Calculations on interstitial O at the asymmetric 70° grain boundary (10 -6 -4 1)/(8 -6 -2 -9) in hcp Ru (site ranked 41 of 137 from the most stable by a learned potential, 0.99 solute atoms per nm²) with r2SCAN (remark: not checked against measurements; it moved off that site as it relaxed) yield a segregation energy from its most stable site in bulk Ru (negative if bound) of -1.70 eV.